Simulation summary

ZrV4N5 (zirconium vanadium nitride) (space group Immm), +2.4% uniaxial deformation along [100] by GFN1-xTB (tight binding) → volume 8.7 Å³/atom
ordered GaSb0.25As0.75 (space group P-43m) by PET-OMAD-S (machine-learned potential) → formation energy -0.25 eV/atom
CdSnS2 (cadmium tin sulfide) (space group P4/mmm) by MACE-MPA-0 (machine-learned potential) → lowest optical phonon at the zone centre (negative if imaginary) 26.87 cm⁻¹
BaPbOS (space group R3m) by SevenNet-l3i5+D3(BJ) (machine-learned potential) (remark: without LO-TO splitting) → highest zone-center phonon 293 cm-1
Cd3ZnS2Se2 (space group Pm), +1.2% biaxial strain in the (001) plane by HSE06@PBE → calculated smallest direct gap 1.759 eV
InTe (indium telluride), two-dimensional crystal by HSE06@PBE → calculated band gap 1.90 eV
InVO3 (indium vanadium oxide) (space group Pnma) by DFT-PBE → density of states within about 0.4 eV of the Fermi level 0.483 states/eV per atom, spin polarisation near the Fermi level 95.10 %, largest spin moment on one atom 1.787 μB
Heusler Ni2ZnGe, pressure: 1.5 GPa by DFT (r2SCAN) → lowest optical phonon at the zone centre (negative if imaginary) 152.5 cm⁻¹